DFT results

RuVO4 in Cmmm, #65
functional: CHGNet 0.3.0 (machine-learned potential)
remark: doubtful: it relaxed to a cell whose proportions differ from the given one's by over 8%
compression modulus: 180 GPa

alpha-molybdenum diboride in P6/mmm, #191
functional: r²SCAN
remark: doubtful: differences from other cells or methods may come from unequal k-meshes, smearings or other settings
frequency of the lowest Γ-point optical mode (negative values denote imaginary frequencies): 283.6 cm⁻¹

AgBP2S6, two-dimensional crystal, biaxial strain ε_∥ = -1.5%
functional: PBE
mean nearest-neighbor separation: 2.041 Å
separation of the outermost nuclei along the surface normal: 3.604 Å
smallest first-neighbour distance of phosphorus: 1.979 Å
maximum distance from P to its first-shell neighbors: 2.194 Å

MgZn5O6 in Cm, #8, -2.25% (001) biaxial strain
functional: HSE06@PBE
calculated E_g^dir: 2.825 eV

FeCoF4 in Cmmm, #65, uniaxial strain ∥ [010]: -1.6%
functional: SCAN
maximum atom-resolved spin moment: 3.694 μB

FeCoB in Amm2, #38, uniaxial strain ∥ [100]: +1.5%
functional: PET-OMat-S (machine-learned potential)
strain-induced change in total energy: 1.909 meV per atom
uniaxial stress (tension positive): 4.504 GPa

SrC2N2S2 in C2/c, #15, -2% (001) biaxial strain
functional: r²SCAN
remark: doubtful
effective mass of electrons: 1.53 m_e

gamma-TeO2 in P212121, +2% biaxial strain in the (100) plane
functional: PBE
maximum distance from O to its first-shell neighbors: 2.109 Å
out-of-plane strain ε_⊥ for the (100) orientation: -0.245 %